Calculations on a surface O atom (bonded to 2 Hf, and to Si of the adsorbate; level with the adsorbate-free surface's top heavy atom) beside the adsorbed product of the step O-H* + SiMe3(NMe2) → O-SiMe3* + HNMe2 on monoclinic HfO₂(001) hydroxylated to 7.6 bridged OH groups/nm² (areal coverage of 0.95 per square nanometer) with r2SCAN on r2SCAN+rVV10 geometries (remark: the product may have lower forms) yield a Bader charge of O (ground state) of -1.49 e and a Bader charge of O (with the core hole, counting its charge) of -0.89 e. Calculations on anion dissociation (AlCl(NH₂)₂⁻ → Al(NH₂)₂ + Cl⁻, gas phase) with ωB97M-V//ωB97X-D3(BJ) (remark: not checked against measurements; the ion is at best metastable) yield a dissociation energy at 0 K of 1.65 eV. Calculations on CH₂C(C)O_ads on ruthenium (10-15) with rev-vdW-DF2 (remark: this method missed its lab check) yield a formation energy (against CH4(g), H2O(g) and H2(g)) of 1.95 eV. With HSE06 ΔSCF on r2SCAN+rVV10 geometries, we obtain for a Cl atom (in C10H10ClHf; bonded to Hf; accepting 2 H bonds from O) of the adsorbed product of the step O-H* + HfCp2Cl2 → O-Hf(C5H5)2Cl* + HCl on α-cristobalite SiO₂(101) slab with single (Q3) silanols at a coverage of 4.9 nm⁻² (areal coverage of 0.61 per square nanometer) (remark: its lab check passed, but had no case like this; the product may have lower forms) a core-level Cl 2p3/2 binding energy (from the vacuum level of the adsorbate-free surface, calibrated to one measured line) of 204.81 eV.